single adsorbed molybdenum atom on (110)-oriented copper strained 3% in biaxial tension by transition-state theory on RPBE with r2SCAN+rVV10's prefactor (remark: not checked against measurements; the adatom is metastable, as it's lower once it enters or rearranges the surface; the prefactor is assumed, and may be tenfold off) → atomic exchange rate per path, adatom with surface atom, at 25 °C 2e+09 s⁻¹, atomic exchange rate per path, adatom with surface atom, at 100 °C 7.5e+09 s⁻¹, atomic exchange rate per path, adatom with surface atom, at 250 °C 3.4e+10 s⁻¹